Calculated properties

With PET-OMAD-S (machine-learned potential), we obtain for HfTi2NbSi8 in Amm2 an E_form of -0.63 eV atom⁻¹.